Simulation summary

When rhombohedral Sr₃MnAsF₅ [R3̄m, no. 166] is calculated with r2SCAN+U, the bulk modulus B0 is 67 GPa. When triclinic Y₂FeS₅ [P1, no. 1] is calculated with r2SCAN+rVV10, the magnetic moment per atom is 0.00 μB per atom. When the (101) tetragonal ordered Ti₂MnIn₀.₅Al₀.₅ surface [P4̄m2, no. 115] is calculated with DFT (r2SCAN), the surface energy is 2.07 J/m². We ran DFT (r2SCAN) on Cr7MnSi16 [P4/mmm] and found that its average volume per atom is 11.6 Å3/atom. When CaRuSb2Te6 [Pmc21] is calculated with r2SCAN+rVV10, the formation energy from the elements is -0.48 eV atom⁻¹. When orthorhombic Co₃Ni [Pmmn, no. 59] is calculated with DFT (r2SCAN), the magnetic moment per atom is 1.50 μB per atom. We ran r2SCAN+rVV10 on FrNdCdPo3 [Cmcm] and found that its formation energy from the elements is -1.07 eV atom⁻¹. When the (211) cubic FeRu surface [Pm3̄m, no. 221] is calculated with DFT (r2SCAN), the surface energy is 2.83 J/m². When orthorhombic LaGa₂P₃ [Amm2, no. 38] is calculated with r2SCAN+rVV10, the crystal density is 4.59 g cm⁻³, the ΔE vs. competing phases is 166 meV atom⁻¹ and the E_coh is 4.27 eV atom⁻¹. We ran hybrid DFT (HSE06) on Ag2MnCO2F6 [P-1] and found that its calculated band gap Eg is 3.56 eV. We ran r2SCAN+rVV10 on monoclinic CoAlCrBSe₆ [C2/m, no. 12] and found that its crystal density is 5.43 g cm⁻³, its ΔE vs. competing phases is 90 meV atom⁻¹, its E_coh is 4.03 eV atom⁻¹ and its electronic DOS g(EF) is 0.36 per eV per atom. When ThAlSi2 [P-6m2] is calculated with DFT (r2SCAN), the magnetic moment per atom is 0.00 μB per atom.